Computed values

- orthorhombic CuS2 in Pnnm, No. 58: PBEsol + Boltzmann transport (remark: the same calculation in r2SCAN missed its lab check) a-axis phonon-limited resistivity at 373 K 19.8 μΩ cm, ρ_b(373 K), phonon-limited 30.0 μΩ cm, ρ_ph along the c axis at 373 K 27.6 μΩ cm, phonon-limited electrical resistivity at 373 K, averaged over directions 25.0 μΩ cm
- gaseous Mo(PhEt)(CO)2, name: dicarbonyl(ethylbenzene)molybdenum: ωB97M-V without VV10//ωB97X-D3(BJ) (remark: not checked against measurements) rotationally averaged electronic polarisability in the static limit 24.3 Å³
- the gas-phase oxidative addition Mo(C6H6)(CO)2 + NH3 → MoH(C6H6)(NH2)(CO)2: ωB97M-V//ωB97X-D3(BJ) Eckart-barrier tunneling enhancement factor at the highest saddle point at 100 °C 1.9, Eckart-barrier tunneling enhancement factor at the highest saddle point at 200 °C 1.5, Eckart-barrier tunneling enhancement factor at the highest saddle point at 300 °C 1.3, Eckart-barrier tunneling enhancement factor at the highest saddle point at 400 °C 1.2
- Si, interstitial carbon (C(i)) diffusion, path: the lowest for long-range travel, charge 0: DFT-PBEsol (remark: the same calculation in r2SCAN missed its lab check) ΔV_m (> 0 if the migration barrier rises under compression) -5.2 Å³, rate of change of the diffusion barrier with equibiaxial tensile strain in the (001) plane, lowest value over orientations -83 meV/%, strain derivative of the migration barrier for biaxial strain in the (001) plane (tensile positive), maximum over orientations 96 meV/%, minimum strain derivative of the migration barrier over orientations, uniaxial stress along [110] (tensile strain positive) -43 meV/%, (∂E_m/∂ε)_max over orientations, uniaxial stress along [110], tension positive 89 meV/%
- anti-aligned van der Waals bilayer of SnSe2 with an AbC bottom layer and a CbA top layer, vertical pressure P_z = 2 GPa, site labels in bottom-up order, uppercase anions: HSE06-D3(BJ) on r2SCAN+rVV10 geometries (remark: not checked against measurements; sensitive to the layer spacing, which this method didn't relax) relative energy (enthalpy) vs. AbC AcB stacking 273.39 meV per unit cell
- non-crystalline In–Ga–Zn oxide with [In]:[Ga]:[Zn] = 3:1:2, O atom (bonded to 1 In and 3 Zn; 2.92 Å from the defect) at interstitial H (charge +1; as a hydroxyl; nearest metals Zn at 2.3 Å, Zn at 2.5 Å, Zn at 2.5 Å, In at 2.6 Å and In at 2.7 Å): LAK on r2SCAN geometries (remark: such values missed their lab check; a learned potential made the glass) ¹⁷O NMR quadrupolar coupling parameter C_Q 2.10 MHz
- gaseous CoF3, name: cobalt trifluoride: B2GP-PLYP-D3(BJ)//ωB97X-D3(BJ) (remark: not checked against measurements; a ground state's spin is unsure) adiabatic ionization energy (AIE) 13.10 eV
- Mo(110) bearing 0.9 terrace F per nm², etch step *MoF4 + *F → MoF5(g) (the Mo is an adatom, and takes F from the terrace), 1.12 nm² surface cell: r2SCAN+rVV10 molybdenum-fluorine distance in the transition-state geometry, for the bond that forms 2.47 Å, Mo-F separation at the saddle point (bond broken in the reaction) 3.63 Å, lower-bound estimate of the imaginary harmonic frequency at the transition state 141 cm-1
- non-crystalline In–Ga–Zn oxide with [In]:[Ga]:[Zn] = 2:1:3, In atom (bonded to 6 O; 3.40 Å from the defect) at interstitial H (charge -1; as H on metal; nearest metals In at 1.7 Å, Ga at 2.6 Å, Zn at 2.7 Å, Ga at 2.8 Å and Zn at 3.1 Å): DFT-r2SCAN (remark: not checked against measurements; a learned potential made the glass; usually not the lowest form at this charge; includes a lasting rearrangement of the glass; without the cell's charged background, about 0.2 eV higher per unit of positive charge; with the core hole its sign may differ) In 1s XPS binding energy shift (initial-state approximation) referenced to the mean of all In sites in the defect-free film 0.40 eV, In 1s BE shift (initial state only, same atom, defective minus pristine) 0.20 eV
- amorphous GaZnO_x (Ga/Zn = 5/1), Ga atom (bonded to 5 O; 2.80 Å from the defect) at interstitial H (charge -1; as a hydroxyl; nearest metals Ga at 2.4 Å, Ga at 2.6 Å, Ga at 2.6 Å, Ga at 2.8 Å and Zn at 2.8 Å): DFT-r2SCAN (remark: such values missed their lab check; a learned potential made the glass; it may ionize in a larger cell; metals trap two of the electrons, and in HSE06 such forms are almost never as stable as charge +1; includes a lasting rearrangement of the glass) C_Q(⁷¹Ga) -21.5 MHz, η (EFG) 0.20
- gaseous ZnBrI, name: bromoiodozinc: r2SCAN-D4//ωB97X-D3(BJ) (remark: not checked against measurements; probably a little low, as the bonds to iodine come out too short) electron affinity (vertical) 0.47 eV, E(neutral) − E(anion) at the anion's equilibrium geometry 2.45 eV
- InGaZnO4 with an amorphous structure, O atom (bonded to 2 Ga and 2 Zn at 1.82 to 2.27 Å), sample 2, generated by quenching, no defect introduced: r2SCAN with semicore states (remark: such values missed their lab check; a learned potential made the glass) ¹⁷O NMR quadrupolar coupling parameter C_Q 4.31 MHz
- wurtzite Al0.75Sc0.25N doped with 33.3% Ga on the cation sites, stress-free, one Al20Ga16Sc12N48 SQS, homogeneous ferroelectric reversal along the path through the layered-hexagonal nonpolar reference: r2SCAN+rVV10 transition-state volume per cation 22.01 Å³, axial ratio c/a at the transition state 1.288, calculated energy band gap (at the transition state) 2.41 eV
- gas-phase dissociative ionization e⁻ + ZnEt2(AsH3) → ZnEt2⁺ + AsH3 + 2 e⁻: ωB97M-V//ωB97X-D3(BJ) (remark: not checked against measurements) thermochemical threshold E_th(0 K) 8.29 eV
- the reaction Ir(MeCp)(chd)* → Ir(cyclo[C(CH2)CHCHCHCH])(chd)* + H* on Ir(111) precovered with 7.4 O per nm², 1.61 nm² cell, chd: 1,3-cyclohexadiene: harmonic transition-state theory on r2SCAN+rVV10//rev-vdW-DF2 (remark: the same calculation in rev-vdW-DF2 missed its lab check on clean surfaces' barriers; the barrier may be too high, as the path starts above the reactants' lowest state; any barrier to entering the layer is left out; may be too fast, as any rise to the separated fragments isn't counted) log10 of the reactive uptake coefficient at 300 °C, excluding site blocking by the layer -1.8
- amorphous In-Ga-Zn oxide (In:Ga:Zn = 5:1:3), In atom (bonded to 5 O; to 6 O without the defect; 2.24 Å from the defect) at an O vacancy (charge 0; the missing O was bonded to 3 In and 1 Zn; nearest metals Zn at 1.6 Å, In at 2.0 Å, In at 2.2 Å, In at 2.4 Å and In at 3.6 Å): DFT-r2SCAN (remark: such values missed their lab check, which had only other elements; a learned potential made the glass; it may ionize in a larger cell) ¹¹⁵In NMR quadrupolar coupling parameter C_Q -213 MHz, η (EFG) 0.30